## triclinic C$_{36}$H$_{28}$CuN$_{2}$O$_{2}$ (P$\bar{1}$)
r2SCAN+rVV10 results
electron DOS effective mass: 11 m_0
conduction band effective density of states N$_{c}$ at room temperature: 8.8e+20 cm⁻³
energy distance to the next-lowest conduction band with the same spin orientation: 0.44 eV
separation between the spin-up and spin-down conduction band minima: 0.43 eV
effective hole mass: 12 m_0
density of states effective mass of holes: 4.6 m_0

## monoclinic AuO (C2/m)
r2SCAN+rVV10 results
density of states effective mass of holes: 2.3 m_0
effective density of states in the valence band at room temperature: 9e+19 cm⁻³
energy offset between the first and second valence bands: 1.74 eV